Calculated properties

- EuNiIn4 intermetallic (space group #63): r²SCAN formation enthalpy -0.43 eV atom⁻¹
- tin molybdenum fluoride (Sn2MoF8) (space group #2): r2SCAN+U+rVV10 formation enthalpy -2.57 eV atom⁻¹
- calcium indium arsenide (CaIn2As2) (space group #194): r2SCAN+rVV10 formation enthalpy -0.77 eV atom⁻¹
- Mo4Fe3 intermetallic (space group #191): r²SCAN formation enthalpy 0.14 eV atom⁻¹
- rubidium copper magnesium telluride (RbCuMgTe2) (space group #67): r2SCAN+rVV10 formation enthalpy -0.80 eV atom⁻¹
- SrPoB2O6 (space group #148): r²SCAN formation enthalpy -2.35 eV atom⁻¹
- AgC2N5 (space group #14): r²SCAN formation enthalpy 0.47 eV atom⁻¹
- LaRuSn intermetallic (space group #12): r²SCAN formation enthalpy -0.63 eV atom⁻¹
- bismuth scandium oxide (BiScO3) (space group #148): r²SCAN formation enthalpy -2.48 eV atom⁻¹
- Ta3WMo2 intermetallic (space group #123): r²SCAN formation enthalpy -0.17 eV atom⁻¹
- RbAg2PSe2S2 (space group C2): r2SCAN+rVV10 formation enthalpy -0.52 eV atom⁻¹
- strontium gold rhodium oxide (Sr2AuRhO6) (space group #12): r²SCAN formation enthalpy -1.62 eV atom⁻¹
- CaNpO8Se2 (space group #2): r2SCAN+U formation enthalpy -2.11 eV atom⁻¹
- YBaBSe4 (space group #11): r2SCAN+rVV10 formation enthalpy -1.56 eV atom⁻¹
- IrPd2Al3 intermetallic (space group #123): r²SCAN formation enthalpy -0.93 eV atom⁻¹
- BiBa8As3I4 (space group #166): r2SCAN+rVV10 formation enthalpy -1.70 eV atom⁻¹
- Pt9AuGa2 (space group P4/mmm): r²SCAN formation enthalpy -0.27 eV atom⁻¹
- Ti5C4O (space group #12): r²SCAN formation enthalpy -1.40 eV atom⁻¹
- NpRb2O2Cl4 (space group #12): r2SCAN+rVV10 formation enthalpy -2.45 eV atom⁻¹
- Sr2Ag3In intermetallic (space group #8): r²SCAN formation enthalpy -0.34 eV atom⁻¹
- calcium magnesium nickel arsenide (Ca2MgNi3As4) (space group #115): r²SCAN formation enthalpy -0.75 eV atom⁻¹
- rubidium lithium scandium chloride (RbLi2ScCl6) (space group #148): r2SCAN+rVV10 formation enthalpy -2.33 eV atom⁻¹
- indium aluminum nitride (InAl2N3) (space group #36): r²SCAN formation enthalpy -1.11 eV atom⁻¹
- thallium neptunium bromide (TlNpBr6) (space group #148): r2SCAN+rVV10 formation enthalpy -1.22 eV atom⁻¹
- Ra2AcOsO6 (space group Fm-3m): r²SCAN formation enthalpy -2.57 eV atom⁻¹
- BSF (space group #11): r2SCAN+rVV10 formation enthalpy -1.54 eV atom⁻¹
- hafnium cobalt silicide (Hf2Co2Si) (space group #65): r²SCAN formation enthalpy -0.39 eV atom⁻¹
- FePO4 (space group #61): r2SCAN+U formation enthalpy -2.17 eV atom⁻¹ [expt.: FePO4 (heterosite, Pnma): formation enthalpy -299.6 kcal/mol]
- ordered W0.1875Mo0.8125 (space group #38): r²SCAN formation enthalpy 0.00 eV atom⁻¹
- Fe3Co2Ir4 intermetallic (space group #12): r²SCAN formation enthalpy -0.05 eV atom⁻¹
- CeNi intermetallic (space group #63): r²SCAN formation enthalpy -0.26 eV atom⁻¹ [expt.: formation enthalpy -60.6 kJ/mol, or -0.314 eV/atom (298 K, high temperature calorimetry)]
- Sr3Fe2IrO9 (space group C2/m): r2SCAN+U formation enthalpy -2.20 eV atom⁻¹